Simulation summary

Crystal; Space group; Method; Remark; Result
ScGaAlN3; I4mm; PBEsol; doubtful; static relative permittivity 64
Mo2SiP; Pmn21; HSE06; -; heat of formation -0.5 eV atom⁻¹
CsZnTlCl4; No. 107; LDA; -; V/N 27 Å³ per atom
Sr2N2H; No. 15; r²SCAN+D4; -; average DOS within approximately ±0.2 eV of the Fermi level 0.349 states/eV per atom